{"formula": "α-Al2O3", "sg": "#167", "case": "V_{Al}-Y_{Al}, charge 0, spin 1/2, about C1 symmetry, nucleus: Al with 6 O at 1.86 to 1.94 Å, 1.89 Å from the atom with the most spin", "xc": "r²SCAN on HSE06 geometries", "remark": "a lower, rearranged state exists", "²⁷Al CQ [MHz]": -3.28, "Voronoi spin population of the atom [electrons]": -0.006}
{"formula": "wurtzite AlN", "sg": "P63mc", "case": "Li on Al's site next to a vacancy of N, charge 0, spin 1/2, about Cs symmetry, nucleus: Al with 4 N at 1.86 to 1.91 Å, 3.0 Å from the atom with the most spin, mean of 2 alike", "xc": "r²SCAN on HSE06 geometries", "²⁷Al CQ [MHz]": -3.23, "Voronoi spin population of the atom [electrons]": 0.005}